SiO2 on Si(001) under 1.5% biaxial compression, Si dangling bond (backed by three Si, a centre of the Pb family) near the interface, 0.9 Å from interface 1 on the Si side / HSE06 (remark: one site in one model; this method missed its lab check) / A_iso(29Si) of the atom with the highest spin population, q = 0 -293.4 MHz
interstitial H near the interface of SiO2 on the polar faces of 4H-SiC, 1.2 Å into the amorphous SiO2 from interface 1, the Si face, (0001), of 4H-SiC against SiO2, bonded to 1 C at charge +2, bonded to 1 Si at charge -1 / HSE06 (remark: one site in one model; this method missed its lab check) / A_iso(29Si) of the atom with the highest spin population, q = 0 -517.9 MHz
O vacancy near the interface of SiO2 on Si0.75Ge0.25(001) strained to Si, a-SiO2 side, 2.1 Å from interface 2, site with 2 Si nearest neighbors / HSE06 (remark: one site in one model; this method missed its lab check) / A_iso(29Si) of the atom with the highest spin population, q = +1 -1168.9 MHz
interstitial H near the Si0.75Ge0.25/Si(001) interface, with the Si0.75Ge0.25 pseudomorphic, 8.3 Å deep in Si0.75Ge0.25 from interface 1, bonded to 2 Si in the +1 charge state and to 1 Si in the -1 state / HSE06 (remark: one site in one model; this method missed its lab check) / A_iso(29Si) of the atom with the highest spin population, q = 0 -108.7 MHz